Calculations on tetragonal Al2WN3 [I4/mmm] with r2SCAN meta-GGA yield a max. atomic moment of 0.51 μB, a magnetization of 0.00 T, a magnitude of the spin polarization at the Fermi level of 0.00 % and an E(lowest non-FM order) − E(FM) of -26 meV per magnetic atom.
Calculations on cubic K2Tl2Al3Si3O12Cl [P23] with r2SCAN meta-GGA yield a calculated density of 3.59 g/cm³, an energy relative to competing phases of 19 meV per atom and a cohesive energy per atom of 5.62 eV/atom.
Calculations on the (1 1 2) face of CuAu-ordered CuGaS2 [P-4m2] with r2SCAN meta-GGA yield a surface energy of 0.54 J m⁻².
Calculations on Tm2BeB3C2 [Pmc21] with fully quasi-harmonic phonons in HSE06 (with r2SCAN's k-mesh correction) yield an average linear thermal expansion coefficient at 300 K (HSE06, full QHA) of 6.6 ppm/°C.
Calculations on monoclinic GeSeS [P2_1/c] (gap: HSE06) with r2SCAN with the gap of HSE06, with independent particles yield an absorber thickness for OD = 3 at λ = 193 nm of 68 nm, a 193 nm refractive index (RI) of the film of 2.39 and an imaginary part of the film's refractive index at 193 nm of 1.52.
With r2SCAN meta-GGA, we obtain for monoclinic La4BiO4I [C2/m] an atomic volume of 23.2 Å^3/atom.
With Boltzmann equation in r2SCAN+U, with Mg's mass set to 65.4, we obtain for normal spinel Mg2TiO4 [Fd-3m] (temperature: 300, mass of: Mg, mass: 65.4) a Tr(κ_ph)/3 at T = 300 K from the phonon Boltzmann equation at the r2SCAN+U level, with one atomic species assigned a different mass of 19.56 W/m·K, a lattice thermal conductivity along the most conductive direction at 300 K from the Boltzmann transport equation (r2SCAN+U, atomic mass of one element changed) of 19.56 W/m·K, a lattice thermal conductivity along the least conductive direction at 300 K (BTE, r2SCAN+U, atomic mass of one element modified) of 19.56 W/m·K, a lattice thermal conductivity anisotropy ratio κ_max/κ_min at 300 K (BTE, r2SCAN+U, one element's mass changed) of 1.00, a r2SCAN+U BTE mean phonon thermal conductivity κ_ph at 300 K with no isotope disorder and the mass of one element substituted of 20.02 W/m·K and a mean phonon Γ/ω at 300 K (r2SCAN+U BTE, atomic mass of one species altered) of 1.35 %.
With r2SCAN meta-GGA, we obtain for trigonal TiNi2In2 [P-3m1] a ΔE_f of -0.28 eV/atom.
With r2SCAN meta-GGA, we obtain for NiAs-type VTe [P63/mmc] a calculated density of 6.42 g/cm³.
With r2SCAN+rVV10, we obtain for Hf2O3Se [P21] a shear modulus G of 49 GPa and an E of 131 GPa.
Calculations on monoclinic NaWO2N [C2/c] with r2SCAN+rVV10 yield a shear modulus G of 20 GPa and an E of 52 GPa.
With r2SCAN meta-GGA, we obtain for rhombohedral Mg13GeO12 [R-3m] a reflectance contrast between polarisations at 555 nm of 2 points.
Calculations on hexagonal Pa2PbC [P6_3/mmc] with r2SCAN, intrinsic part, bands filled at 300 K yield a r2SCAN spin Hall conductivity with spin polarization parallel to the spin current of 88 ħ/e S/cm and a spin Hall conductivity (r2SCAN) of -224 ħ/e S/cm.
Calculations on LaGd4Y3O8Te2F4 [P4mm] with HSE06 hybrid DFT yield a calculated density of 6.78 g/cm³ and an energy relative to competing phases of 25 meV per atom.
Calculations on trigonal Ti2Ag5B2 [P-3m1] with r2SCAN meta-GGA yield a calculated band gap E_g of 0.00 eV.
Calculations on tetragonal Ag2MgGeO4 [I-4] with r2SCAN meta-GGA yield a bulk modulus B of 103 GPa.
Calculations on tetragonal YScH2O2 [I-42d] with r2SCAN meta-GGA yield an atomic volume of 11.0 Å^3/atom.
Calculations on orthorhombic Na2MgTe2 [Cmc2_1] with r2SCAN meta-GGA yield a maximum longitudinal piezoelectric constant e_33 of 0.28 C m⁻², a maximum longitudinal piezoelectric coefficient d_33 of 15.9 pC/N, a largest g_33 over all crystal orientations of 177.0 mV m/N, a max. piezoelectric shear coefficient d_shear of 18.4 pC/N, a hydrostatic piezoelectric coefficient d_h of 8.3 pC/N and a highest piezoelectric coupling k² for thickness-longitudinal vibration of 3.8 %.
With r2SCAN meta-GGA, we obtain for the (1 0 0) face of karrooite (MgTi2O5) a surface energy of 0.69 J m⁻².
Calculations on Tc4Os4CN [R-3m] with r2SCAN meta-GGA yield a shear modulus G of 229 GPa and an E of 575 GPa.
With strained cells' levels (r2SCAN, without spin-orbit coupling), we obtain for In4Se2S [Pnnm] (temperature: 300, bands: hse06, carriers: electrons, doping: 19) a deformation potential Ξ of the conduction band of 2.4 eV.
Calculations on orthorhombic WMn3B4 [Amm2] with r2SCAN meta-GGA yield a magnetic moment of 0.00 Bohr magnetons per atom.
With r2SCAN+rVV10, we obtain for orthorhombic VReS4 [Pbcm] a bulk modulus B of 56 GPa.
With HSE06 with spin-orbit coupling, we obtain for orthorhombic Rb4Ba3Bi(CO3)4SeF3 [Pmm2] a HSE06 spin-splitting energy ΔE at the CBM of 650 meV, a linear spin-splitting coefficient at the conduction band minimum (HSE06) of 8.21 eV Å, a Rashba character of the spin texture around the conduction band minimum in HSE06 of 70 %, a single-axis share of the spin texture at the conduction band minimum in HSE06 of 96 %, a HSE06 overall share of conduction-band-edge spins along a single axis of 96 % and a valley splitting energy at the top of the valence band with the HSE06 hybrid functional of 0.000 meV.